{"compound": "Cu8Y3Mg", "space_group": "Cm", "system": "V_{Y}× (next to 12 Cu, 1 Mg and 3 Y), 36-atom supercell", "method": "HSE12s", "average DOS within approximately ±0.4 eV of the Fermi level [states/eV per atom]": 0.492}
{"compound": "CuAuSrGe2", "space_group": "I-4m2", "system": "(100) facet, thickness t = 10.9 Å", "method": "PBEsol+SOC", "remark": "doubtful", "average DOS within approximately ±0.2 eV of the Fermi level [states/eV per atom]": 0.492}